DFT results

When Tl2SiF6 [P-3m1] is calculated with the Bethe-Salpeter equation (on r²SCAN's bands), the BSE-calculated electron–hole binding energy of the lowest-lying spin-singlet exciton is 0.999 eV, the energy of the first bright exciton relative to the lowest singlet exciton is 0.000 meV, the E(first non-dark singlet) − E(S1) is 0.000 meV, the total oscillator strength per unit volume of the lowest-energy bright exciton is 15.82 per nm³, the oscillator strength of the first bright exciton along its strongest polarization direction is 23.7 per nm³ and the E(S1) − E(T1) is 1189.3 meV. We ran the Bethe-Salpeter equation (on r²SCAN's bands) on O3SeZn [Pnma] and found that its BSE-calculated electron–hole binding energy of the lowest-lying spin-singlet exciton is 0.639 eV, its energy of the first bright exciton relative to the lowest singlet exciton is 102 meV, its E(first non-dark singlet) − E(S1) is 102 meV, its total oscillator strength per unit volume of the lowest-energy bright exciton is 0.25 per nm³, its oscillator strength of the first bright exciton along its strongest polarization direction is 0.8 per nm³ and its E(S1) − E(T1) is 501.5 meV. When Cl3HgK [Pnma] (gap: G0W0) is calculated with the Bethe-Salpeter equation (on r²SCAN's bands), the BSE-calculated electron–hole binding energy of the lowest-lying spin-singlet exciton is 0.644 eV, the energy of the first bright exciton relative to the lowest singlet exciton is 19 meV, the E(first non-dark singlet) − E(S1) is 19 meV, the total oscillator strength per unit volume of the lowest-energy bright exciton is 0.57 per nm³, the oscillator strength of the first bright exciton along its strongest polarization direction is 1.7 per nm³ and the E(S1) − E(T1) is 836.6 meV. When SrPbNdCoTi2O9 [P3c1] is calculated with the Bethe-Salpeter equation (on r²SCAN's bands), the BSE-calculated electron–hole binding energy of the lowest-lying spin-singlet exciton is 1.154 eV, the E(first non-dark singlet) − E(S1) is 1073 meV and the E(S1) − E(T1) is 628.6 meV. We ran the Bethe-Salpeter equation (on r²SCAN's bands) on Er4F21INa3O3Rb7 [R3] (gap: G0W0) and found that its BSE-calculated electron–hole binding energy of the lowest-lying spin-singlet exciton is 2.398 eV, its E(first non-dark singlet) − E(S1) is 0.000 meV and its E(S1) − E(T1) is 838.4 meV. We ran the Bethe-Salpeter equation (on r²SCAN's bands) on B4O3N2 [P1] and found that its BSE-calculated electron–hole binding energy of the lowest-lying spin-singlet exciton is 1.243 eV, its energy of the first bright exciton relative to the lowest singlet exciton is 0.000 meV, its E(first non-dark singlet) − E(S1) is 0.000 meV, its total oscillator strength per unit volume of the lowest-energy bright exciton is 8.02 per nm³, its oscillator strength of the first bright exciton along its strongest polarization direction is 24.1 per nm³ and its E(S1) − E(T1) is 214.1 meV. We ran the Bethe-Salpeter equation (on r²SCAN's bands) on F4H7Mg6NO10 [P21] and found that its BSE-calculated electron–hole binding energy of the lowest-lying spin-singlet exciton is 3.976 eV, its E(first non-dark singlet) − E(S1) is 3342 meV and its E(S1) − E(T1) is 505.3 meV. We ran the Bethe-Salpeter equation (on r²SCAN's bands) on BaO7PbV2 [P21/c] (gap: G0W0) and found that its BSE-calculated electron–hole binding energy of the lowest-lying spin-singlet exciton is 1.398 eV, its energy of the first bright exciton relative to the lowest singlet exciton is 380 meV, its E(first non-dark singlet) − E(S1) is 6 meV, its total oscillator strength per unit volume of the lowest-energy bright exciton is 0.11 per nm³, its oscillator strength of the first bright exciton along its strongest polarization direction is 0.3 per nm³ and its E(S1) − E(T1) is 273.1 meV. We ran the Bethe-Salpeter equation (on r²SCAN's bands) on C7H12 [P-1] and found that its BSE-calculated electron–hole binding energy of the lowest-lying spin-singlet exciton is 1.058 eV, its energy of the first bright exciton relative to the lowest singlet exciton is 0.000 meV, its E(first non-dark singlet) − E(S1) is 0.000 meV, its total oscillator strength per unit volume of the lowest-energy bright exciton is 3.43 per nm³, its oscillator strength of the first bright exciton along its strongest polarization direction is 10.3 per nm³ and its E(S1) − E(T1) is 2342.4 meV. We ran the Bethe-Salpeter equation (on r²SCAN's bands) on AsCsSb [Fmmm] and found that its BSE-calculated electron–hole binding energy of the lowest-lying spin-singlet exciton is 0.661 eV, its energy of the first bright exciton relative to the lowest singlet exciton is 117 meV, its E(first non-dark singlet) − E(S1) is 117 meV, its total oscillator strength per unit volume of the lowest-energy bright exciton is 0.77 per nm³, its oscillator strength of the first bright exciton along its strongest polarization direction is 2.3 per nm³ and its E(S1) − E(T1) is 872.2 meV. When Ba2O8PdV2 [C2/m] is calculated with the Bethe-Salpeter equation (on r²SCAN's bands), the BSE-calculated electron–hole binding energy of the lowest-lying spin-singlet exciton is 1.972 eV, the energy of the first bright exciton relative to the lowest singlet exciton is 1273 meV, the E(first non-dark singlet) − E(S1) is 1273 meV, the total oscillator strength per unit volume of the lowest-energy bright exciton is 0.29 per nm³, the oscillator strength of the first bright exciton along its strongest polarization direction is 0.9 per nm³ and the E(S1) − E(T1) is 458.9 meV. When F7H3Li2Mg3Rb2 [I4mm] is calculated with the Bethe-Salpeter equation (on r²SCAN's bands), the BSE-calculated electron–hole binding energy of the lowest-lying spin-singlet exciton is 1.588 eV, the E(S1) − E(T1) is 1293.2 meV, the oscillator strength of the first bright exciton along its strongest polarization direction is 18.4 per nm³, the total oscillator strength per unit volume of the lowest-energy bright exciton is 6.13 per nm³, the E(first non-dark singlet) − E(S1) is 0.000 meV and the energy of the first bright exciton relative to the lowest singlet exciton is 0.000 meV. When O8SnTe3 [Ia-3] (gap: G0W0) is calculated with the Bethe-Salpeter equation (on r²SCAN's bands), the BSE-calculated electron–hole binding energy of the lowest-lying spin-singlet exciton is 0.556 eV, the energy of the first bright exciton relative to the lowest singlet exciton is 42 meV, the E(first non-dark singlet) − E(S1) is 42 meV, the total oscillator strength per unit volume of the lowest-energy bright exciton is 3.60 per nm³ and the oscillator strength of the first bright exciton along its strongest polarization direction is 3.6 per nm³. When F6GeO18S8Te2 [P-1] is calculated with the Bethe-Salpeter equation (on r²SCAN's bands), the BSE-calculated electron–hole binding energy of the lowest-lying spin-singlet exciton is 1.455 eV, the energy of the first bright exciton relative to the lowest singlet exciton is 0.000 meV, the E(first non-dark singlet) − E(S1) is 0.000 meV, the total oscillator strength per unit volume of the lowest-energy bright exciton is 0.31 per nm³, the oscillator strength of the first bright exciton along its strongest polarization direction is 0.9 per nm³ and the E(S1) − E(T1) is 1681.9 meV. We ran the Bethe-Salpeter equation (on r²SCAN's bands) on Ba4YBi2TaO12 [P2/m] and found that its BSE-calculated electron–hole binding energy of the lowest-lying spin-singlet exciton is 0.339 eV, its E(S1) − E(T1) is 172.9 meV, its oscillator strength of the first bright exciton along its strongest polarization direction is 5.3 per nm³, its total oscillator strength per unit volume of the lowest-energy bright exciton is 1.76 per nm³, its E(first non-dark singlet) − E(S1) is 0.000 meV and its energy spacing from the lowest singlet (S1) to the first bright excitonic state is 0.000 meV. When BF4KXe2 [I-4] is calculated with the Bethe-Salpeter equation (on r²SCAN's bands), the BSE-calculated electron–hole binding energy of the lowest-lying spin-singlet exciton is 1.820 eV, the E(S1) − E(T1) is 228.7 meV, the oscillator strength of the first bright exciton along its strongest polarization direction is 6.9 per nm³, the total oscillator strength per unit volume of the lowest-energy bright exciton is 4.60 per nm³, the E(first non-dark singlet) − E(S1) is 0.000 meV and the energy of the first bright exciton relative to the lowest singlet exciton is 0.000 meV.